First-principles data

r²SCAN run on ThIr2Si2 [P4/nmm] finished: unscreened plasma energy of free electrons = 3.60 eV, least unscreened plasma energy over polarisations = 1.80 eV, lowest plasmon = 17.74 eV, sunlight absorbed by an opaque piece = 50 %, daylight through a 10 nm film = 30 %, width of hyperbolic range = 0.00 eV
r²SCAN run on Y5IrAu2 [Pbam] finished: unscreened plasma energy of free electrons = 2.19 eV, least unscreened plasma energy over polarisations = 1.83 eV, lowest plasmon = 12.38 eV, plasmonic quality −ε1/ε2 at 633 nm = 0.16, sunlight absorbed by an opaque piece = 46 %, daylight through a 10 nm film = 34 %